Simulation summary

compound; symmetry; expt.; method; result
tetragonal Ni-Cu-Zn compound Ni5CuZn4; #123; -; r2SCAN; ρλ along the worst axis 16.7 ×10⁻¹⁶ Ω m²
tetragonal strontium manganese hafnium oxide Sr2MnHfO6; #123; -; r2SCAN+U; "electron effective mass m_n* (density of states) 1.3 m_e; 300 K effective density of conduction-band states N_C 3.6e+19 per cm³; separation between the lowest conduction band and the next one of the same spin 1.42 eV; effective mass of holes 2.0 m_e; effective hole mass for density of states calculations 4.1 m_e; VB effective density of states at room temperature 2.1e+20 per cm³"
monoclinic C5H6N2O4; #15; -; r2SCAN+rVV10; electron effective mass m* 5.60 m_e
hexagonal Sr-Cu-Ga compound SrCuGa; #189; -; r2SCAN; "Re(ε) at 633 nm -7.0; imaginary permittivity ε″ at 633 nm 17"
trigonal RbCrGe2Cl8; #147; -; r2SCAN+U+rVV10; "Ge–Cl nearest-neighbor distance 2.26 Å; Cr–Cl nearest-neighbor distance 2.35 Å; Rb–Cl nearest-neighbor distance 3.36 Å"
monoclinic KLuGeS3; #11; -; r2SCAN+rVV10; "K 3p electron count per atom (filled states) 6.0; occupied K 3p band center relative to the valence band maximum -13.96 eV; Lu 5d electron count per atom (filled states) 1.9; Lu 4f electron count per atom (filled states) 14; occupied Lu 4f band center relative to the valence band maximum -4.32 eV; Ge 4s electron count per atom (filled states) 1.6"
orthorhombic yttrium bismuth oxide Y3BiO7; #63; -; r2SCAN; electron effective mass m* 0.73 m_e
tetragonal Nb-V-Pt compound Nb14VPt; #123; -; r2SCAN; "electronic density of states N(E_F) with SO coupling 0.89 per eV per atom; atomisation energy per atom including spin-orbit effects 6.29 eV atom⁻¹"
orthorhombic calcium yttrium nickel sulfide CaYNiS3; #63; -; r2SCAN; calculated band gap 0.0 eV
monoclinic bismuth ruthenium oxide Bi2RuO6; #12; -; r2SCAN; "m_e* along b 1.4 m_e; effective mass of electrons at an angle of 16° to the normal of the ab plane 4.2 m_e; m_e* at 16° from a 12 m_e"
tetragonal PtCrGeO6; #102; -; r2SCAN; "Pt 5d electron count per atom (filled states) 7.5; occupied Pt 5d band center relative to the valence band maximum -4.40 eV; Cr 3d electron count per atom (filled states) 4.0; occupied Cr 3d band center relative to the valence band maximum -3.24 eV; Ge 4s electron count per atom (filled states) 0.6; occupied Ge 4s band center relative to the valence band maximum -8.87 eV"
tetragonal cadmium oxide; #140; CdO (Fm-3m): optical gap = 2.1 eV (mostly optical values, may exceed electronic gap); HSE06; calculated band gap 1.0 eV